{"formula": "Rb3Pm2ErO6", "sg": "C2/m", "xc": "r2SCAN meta-GGA", "mean Bader charge (Rb) [e]": 0.80, "mean Bader charge (Pm) [e]": 2.11, "mean Bader charge (Er) [e]": 2.13, "mean Bader charge (O) [e]": -1.46}
{"formula": "LiBi3O4Br2", "sg": "Amm2", "xc": "r2SCAN meta-GGA", "electron mass (along b) [m_e]": 0.34, "electron mass (along a) [m_e]": 0.34, "electron mass (along c) [m_e]": 5.2}
{"formula": "Pb2ZrTiO6", "sg": "P4mm", "xc": "r2SCAN meta-GGA", "electrons per atom (filled shells, Pb 6s)": 1.8, "band centre from the valence band top (filled shells, Pb 6s) [eV]": -5.64, "electrons per atom (filled shells, Pb 6p)": 0.9, "band centre from the valence band top (filled shells, Pb 6p) [eV]": -3.24, "electrons per atom (filled shells, Zr 4d)": 1.8, "band centre from the valence band top (filled shells, Zr 4d) [eV]": -3.53}
{"formula": "TlCrGeTe3", "sg": "P21/m", "xc": "r²SCAN+rVV10", "resistivity times mean free path along worst axis [×10⁻¹⁶ Ω m²]": 668, "spin polarisation of current [%]": 99}
{"formula": "BaPbF6 (barium hexafluoroplumbate)", "sg": "R-3m", "xc": "r2SCAN meta-GGA", "mean Bader basin volume (Ba) [Å³]": 23.6, "mean Bader basin volume (Pb) [Å³]": 13.1, "mean Bader basin volume (F) [Å³]": 15.0}
{"formula": "LaScMg2Ag4", "sg": "R-3m", "xc": "r2SCAN meta-GGA", "energy of formation [eV/atom]": -0.25}
{"formula": "CsZnPO4 (caesium zinc phosphate)", "sg": "Pna21", "xc": "HSE06 hybrid DFT", "computed band gap [eV]": 5.97}
{"formula": "Fe2TaS3", "sg": "P21/m", "xc": "r²SCAN+rVV10", "magnetisation [T]": 0.53, "spin polarisation at Fermi level [%]": -54}
{"formula": "LiYCdBr6", "sg": "P-31c", "xc": "r²SCAN+rVV10", "nearest neighbours (Cd–Br) [Å]": 2.78, "nearest neighbours (Li–Br) [Å]": 2.78, "nearest neighbours (Y–Br) [Å]": 2.79}
{"formula": "CuC4N10H10Cl2", "sg": "P-1", "xc": "r²SCAN+rVV10", "other spins edge below the valence band top [eV]": 0.06, "other spins edge above the conduction band bottom [eV]": 1.98}
{"formula": "C16H16BLiO20", "sg": "I-4", "xc": "r²SCAN+rVV10", "mean electron mass [m_e]": 43.00}
{"formula": "HfNbMo4", "sg": "F-43m", "xc": "r2SCAN meta-GGA", "permittivity at 633 nm (ε1)": 6.3, "permittivity at 633 nm (ε2)": 42}
{"formula": "InVF2", "sg": "R-3m", "xc": "r²SCAN+U+rVV10", "energy of formation [eV/atom]": -2.03}
{"formula": "WMo2Se2S4", "sg": "P3m1", "xc": "r²SCAN + SOC", "valence spin splitting [meV]": 440, "conduction spin splitting [meV]": 3}
{"formula": "Cm2SnS5", "sg": "Pbam", "xc": "r2SCAN meta-GGA", "hole mass (along a) [m_e]": 0.65, "hole mass (along c) [m_e]": 1.3, "hole mass (along b) [m_e]": 1.8}
{"formula": "Y4Rh3Zn", "sg": "P4/mmm", "xc": "r2SCAN meta-GGA", "unscreened plasma energy of free electrons [eV]": 4.90, "lowest plasmon [eV]": 11.36, "plasmonic quality −ε1/ε2 at 633 nm": 0.30, "sunlight absorbed by an opaque piece [%]": 40, "daylight through a 10 nm film [%]": 43, "width of hyperbolic range [eV]": 0.00}
{"formula": "HfFeIrIn", "sg": "F-43m", "xc": "r2SCAN meta-GGA", "sizes of spin moments (with spin-orbit coupling, Fe) [μB]": 2.54}
{"formula": "GeIrTe", "sg": "P21/c", "xc": "HSE06 hybrid DFT", "computed band gap [eV]": 1.32}
{"formula": "Ag4ZnCl6", "sg": "Cc", "xc": "r²SCAN+rVV10", "field gradient Vzz (Zn) [×10²¹ V/m²]": 1.73, "field gradient's asymmetry (Zn)": 0.83, "quadrupole coupling size (Zn) [MHz]": 5.10, "highest NQR line (Zn) [MHz]": 1.39}
{"formula": "ZrSnSe3", "sg": "Pnma", "xc": "r²SCAN+rVV10", "gap slope with pressure [meV/GPa]": -73.7, "computed gap slope with log volume [eV]": 1.95, "computed least direct gap slope with log volume [eV]": 2.05, "hydrostatic bulk modulus [GPa]": 26.5}
{"formula": "Zn-kapellasite (Cu3Zn(OH)6Cl2)", "xc": "r²SCAN+rVV10 shifted to the HSE06 gap", "onset of direct absorption at 1 per μm [eV]": 4.13, "computed onset above band gap [eV]": 0.33, "onset of direct absorption at 10 per μm [eV]": 5.20, "direct absorption at 589 nm [per μm]": 0.00, "efficiency of an ideal solar cell 0.5 μm thick by direct absorption [%]": 0.0}
{"formula": "Sr2Pd2Zn3", "sg": "C2/m", "xc": "r2SCAN meta-GGA", "resistivity times mean free path along worst axis [×10⁻¹⁶ Ω m²]": 22.4}
{"formula": "KNa2HfCl8", "sg": "P2/m", "xc": "r²SCAN+rVV10", "distance to the next valence band of its spin [eV]": 0.25}
{"formula": "Na2MnBr2Cl2", "sg": "Cmmm", "xc": "HSE06 hybrid DFT", "sizes of the largest moments within atomic spheres (Mn) [μB]": 4.51}
{"formula": "Y5Os2O12", "sg": "C2/m", "xc": "r2SCAN meta-GGA", "mean electron mass [m_e]": 8.90}
{"formula": "TiIr2", "sg": "C2/m", "case": "iridium-193 Mössbauer spectra", "xc": "r2SCAN meta-GGA", "mean isomer shift against Ir metal [mm/s]": 0.81}
{"formula": "YPdAg", "sg": "Cmcm", "xc": "r2SCAN meta-GGA", "elastic constant (C44) [GPa]": 19.8, "elastic constant (C55) [GPa]": 44.9, "elastic constant (C66) [GPa]": 42.0}
{"formula": "Li3PaSn2Te6", "sg": "C2/m", "xc": "r²SCAN+rVV10", "mean Bader charge (Li) [e]": 0.90, "mean Bader charge (Pa) [e]": 1.89, "mean Bader charge (Sn) [e]": 0.76, "mean Bader charge (Te) [e]": -1.02}
{"formula": "AgBi2SbS5", "sg": "Cmc21", "xc": "r²SCAN+rVV10", "mean Bader basin volume (Ag) [Å³]": 20.8, "mean Bader basin volume (Bi) [Å³]": 23.8, "mean Bader basin volume (Sb) [Å³]": 20.9, "mean Bader basin volume (S) [Å³]": 26.2}
{"formula": "Li4TaVO6", "sg": "C2", "xc": "r²SCAN+U", "largest spin moment within a sphere [μB]": 1.50}
{"formula": "K3NaPd2F9", "sg": "P-3m1", "xc": "r2SCAN meta-GGA", "nearest neighbours (Pd–F) [Å]": 2.05, "nearest neighbours (Na–F) [Å]": 2.19, "nearest neighbours (K–F) [Å]": 2.91}
{"formula": "Ba2BiUSe6", "sg": "P21/c", "xc": "r²SCAN+rVV10", "quadrupole coupling size (Bi) [MHz]": 50.8, "highest NQR line (Bi) [MHz]": 8.19}